First-principles data

Formula & Space group & System & Method & Remark & Isotropic ²⁷Al hyperfine coupling a [MHz] & Axial ²⁷Al hyperfine coupling b (A∥ = a + 2b) [MHz] \\
\hline
wurtzite AlN & P63mc & Ga on Al's site next to Y on Al's site, charge +1, spin 1/2, about C1 symmetry, nucleus: Al with 4 N at 1.85 to 1.91 Å, 1.91 Å from the atom with the most spin & r2SCAN on HSE06 geometries & the isotropic part lacks core polarization & -23.3 & 0.46 \\
α-Al2O3 & R-3c & carbon-lanthanum pair (C_Al–La_Al), charge +2, spin 1/2, about C1 symmetry, nucleus: Al with 6 O at 1.80 to 1.98 Å, 1.85 Å from the atom with the most spin & r2SCAN on HSE06 geometries & the isotropic part lacks core polarization & -21.2 & -0.61 \\